[r2SCAN+rVV10] CsRbTeO₃ (space group P3̄m1, No. 164): bulk modulus K = 27 GPa
[r2SCAN+rVV10] Y₂Tc₃NiSi₄ (space group P4̄m2, No. 115): heat of formation = -0.73 eV atom⁻¹
[HSE06] CuMg₂GaS₄ (space group I4̄, No. 82): calculated electronic band gap = 3.02 eV
[the RPA on formation and cohesion (on PBEsol's orbitals)] rhombohedral BaTiO₃ (space group R3m, No. 160): cohesive energy in the random-phase approximation = 6.00 eV atom⁻¹
[r2SCAN] LuFe₃Co₂ (space group P6/mmm, No. 191): density ρ = 9.04 g/cm3, E_hull (compound itself excluded from the hull) = 80 meV per atom, cohesive energy (E_coh) = 4.74 eV atom⁻¹, DOS at EF = 0.53 per eV per atom
[r2SCAN+U] Rb₂CoO₃ (space group C2/m, No. 12): heat of formation = -1.37 eV atom⁻¹
[PBE] MnSbO₃ (space group C2/c, No. 15): density ρ = 5.78 g/cm3, E_hull (compound itself excluded from the hull) = 92 meV per atom, cohesive energy (E_coh) = 4.57 eV atom⁻¹, DOS at EF = 0.11 per eV per atom
[r2SCAN+rVV10] RbCrF₄ (space group P4/mmm, No. 123): heat of formation = -3.16 eV atom⁻¹